1. CaPS3 (R-3): r²SCAN+D3(BJ) volume 23.4 Å³ per atom
2. rhombohedral Sr2BiSbO6 (R-3), P = 8 GPa: PBEsol+D3 mean electron mass 0.48 electron masses
3. monoclinic Nb2Re2S7Te (Pm): rVV10 mean electron mass 1.56 electron masses
4. tetragonal NbFeBC (P4/nmm): DFT (PBEsol) net moment 0.38 μB per atom
5. Ba2CoPO6 (Fm-3m), on the lattice of Sr2CoPO6: DFT (PBEsol) mean distance to the nearest neighbour 1.937 Å, mean distance from the Ba site to its 12 nearest neighbours 2.648 Å
6. cubic Cu7Cd (Fm-3m): SevenNet-0 (machine-learned potential) shear modulus (Hill average) 28.42 GPa, Young's modulus (Hill average) 78.70 GPa, elastic constant C11 133.2 GPa, elastic constant C12 104.1 GPa, elastic constant C44 44.39 GPa, Poisson's ratio (Hill average) 0.385
7. LaNiGaSi (Cmcm): DFT (r2SCAN) elastic Debye temperature 363.3 K
8. CdPb3S3Se (Pmmm): TASK calculated band gap 0.89 eV
9. trigonal VMo2TaSe8 (P3m1), uniaxially strained by +1.5% along [11-20], zero transverse strain: DFT-LDA net moment 0.07 μB per atom
10. CsCl-type IrAl, under biaxial strain of +1.5% in the (111) plane: r²SCAN+rVV10 energy relative to the unstrained cell 9.117 meV/atom, mean in-plane stress, positive in tension 7.122 GPa
11. tetragonal SnPtS4 (P-4m2): DFT (PBEsol) energy relative to the Imma order -4.150 meV/atom, hole mass (harmonic mean over directions) 0.928 m_e
12. orthorhombic Eu2BiSb2 (Immm), uniaxially strained by +2% along [010], zero transverse strain: DFT (r2SCAN) calculated band gap 0.00 eV